Calculated properties

r2SCAN+rVV10 run on Cu2Ni3S4 (space group P321), no spin finished: density = 5.91 g/cm^3, atomisation energy per atom = 4.22 eV/atom, total DOS at the Fermi energy = 0.537 per eV per atom
DFT (r2SCAN) run on MgNb₂O₄ (space group Pbcm, #57) finished: density = 5.83 g/cm^3, atomisation energy per atom = 6.46 eV/atom